Task: estimate the transition-state theory on r2SCAN+rVV10 result for the reaction [C2H5O]* + Ru(EtCp)2 → EtCp* + [C2H5O]Ru(EtCp) (Ru(EtCp)2 = bis(ethylcyclopentadienyl)ruthenium) at a full inhibitor layer of ethanol (bound by EtOH + OH* → C2H5O* + H2O; 5.6 per nm²), less one molecule per cell, on Cu₂O(100) with 5.6 bridging OH/nm² (model of native copper oxide) (lateral cell area 1.43 nm², under 10 Pa of gas) (remark: not checked against measurements; from a constrained structure, not a true saddle; with estimated vibrations).
Answer: log10(A / s⁻¹) for the reaction from the adsorbed state at 250 °C 14.0 and decadic logarithm of the rate coefficient in s⁻¹ for reaction out of the adsorbed state at 250 °C -28.1

Task: estimate the transition-state theory on r2SCAN+rVV10 result for the reaction Mo(cht)(CO)3 → Mo(cht)(CO)2* + CO* (Mo(cht)(CO)3 = tricarbonyl(cycloheptatriene)molybdenum) at a full inhibitor layer of acetic acid (bound by AcOH → C2H3O2* + ½ H2; 7.4 per nm²) on bare (110) face of tungsten (lateral cell area 1.48 nm², under 10 Pa of gas) (remark: not checked against measurements; from a constrained structure, not a true saddle; with estimated vibrations).
Answer: log10(A / s⁻¹) for the reaction from the adsorbed state at 250 °C 9.7 and decadic logarithm of the rate coefficient in s⁻¹ for reaction out of the adsorbed state at 250 °C -53.3

Task: estimate the transition-state theory on r2SCAN+rVV10 result for the reaction Hhfac → hfac* + H* (by O-H scission; Hhfac = hexafluoroacetylacetone (enol)) on bare (0001) face of ruthenium (lateral cell area 1.01 nm², under 10 Pa of gas) (remark: this method missed its lab check on sticking probabilities; with estimated vibrations).
Answer: log10(A / s⁻¹) for the reaction from the adsorbed state at 250 °C 13.2 and decadic logarithm of the rate coefficient in s⁻¹ for reaction out of the adsorbed state at 250 °C 6.8

Task: estimate the transition-state theory on r2SCAN+rVV10 result for the reaction GeCl4 → GeCl3* + Cl* on dried amorphous SiO2, with strained, exposed Si and 1.4 free OH per nm² (1.45 nm² cell, gas at 10 Pa) (remark: this method missed its lab check on sticking probabilities; one patch of a glass that a learned potential made; the slab has a lower form; with estimated vibrations).
Answer: log10(A / s⁻¹) for the reaction from the adsorbed state at 250 °C 11.7 and decadic logarithm of the rate coefficient in s⁻¹ for reaction out of the adsorbed state at 250 °C 7.1